Task: estimate the r2SCAN result for Ga3Rh4Ca2Ge (space group P-4m2, No. 115).
Answer: plasma frequency 3.75 eV, rms Fermi velocity 5.08 ×10⁵ m/s, resistivity times mean free path 18.6 ×10⁻¹⁶ Ω m², lowest plasma frequency 2.87 eV, highest plasma frequency 4.12 eV and resistivity times mean free path along best axis 15.8 ×10⁻¹⁶ Ω m²

Q: What does r2SCAN+U+rVV10 give for C4H8N2NiO6 (space group P21/c, No. 14)?
A: The mean Bader charge (N) is -1.36 e, the mean Bader charge (H) is 0.30 e, the mean Bader charge (Ni) is 1.41 e, the mean Bader charge (C) is 1.62 e and the mean Bader charge (O) is -1.26 e.